Simulation summary

- amorphous In-Ga-Zn oxide (In:Ga:Zn = 1:3:6), O atom (bonded to 1 Ga and 2 Zn; 3.93 Å from the defect) at an O vacancy with one H 2.9 Å away (charge -1; as H on metal; the missing O was bonded to 1 Ga and 2 Zn; the metals nearest to the vacant site are Ga at 1.5 Å, Zn at 1.7 Å, Zn at 1.8 Å, Zn at 2.7 Å and Ga at 3.3 Å): DFT-r2SCAN (remark: such values missed their lab check; a learned potential made the glass; metals trap two of the electrons, and in HSE06 such forms are almost never as stable as charge +1) C_Q (e²qQ/h) of ¹⁷O 5.59 MHz, electric field gradient asymmetry parameter 0.49
- amorphous In-Ga oxide (In:Ga = 3:1), O atom (bonded to 2 In and 2 Ga at 1.84 to 2.43 Å), defect-free, quenched sample 7: DFT-r2SCAN (remark: such values missed their lab check; a learned potential made the glass) C_Q (e²qQ/h) of ¹⁷O -3.77 MHz, electric field gradient asymmetry parameter 0.59
- amorphous Ga-Zn oxide (Ga:Zn = 1:2), O atom (bonded to 2 Ga and 2 Zn; 2.65 Å from the defect) at an O vacancy with one H 2.1 Å away (charge +1; as H on metal; the missing O was bonded to 3 Ga; the metals nearest to the vacant site are Ga at 1.9 Å, Ga at 2.2 Å, Ga at 2.4 Å, Zn at 2.6 Å and Zn at 2.7 Å): DFT-r2SCAN (remark: such values missed their lab check; a learned potential made the glass) C_Q (e²qQ/h) of ¹⁷O -2.29 MHz, electric field gradient asymmetry parameter 0.52
- indium zinc oxide (amorphous, 1 In per 5 Zn), O atom (bonded to 1 In and 3 Zn; 2.99 Å from the defect) at an O vacancy holding two H (charge +2; as one H on metal and a hydroxyl; the missing O was bonded to 2 In and 2 Zn; nearest metals Zn at 1.8 Å, In at 2.4 Å, In at 2.4 Å, Zn at 2.8 Å and Zn at 3.6 Å): DFT-r2SCAN (remark: such values missed their lab check; a learned potential made the glass) C_Q (e²qQ/h) of ¹⁷O 2.00 MHz, electric field gradient asymmetry parameter 0.34